Computed values

NiIrZnAl in R3m
functional: r²SCAN
theoretical density: 11.26 g/cm3
ΔE vs. competing phases: 69 meV/atom
E_coh per atom: 4.79 eV/atom
Fermi-level density of states: 0.38 per eV per atom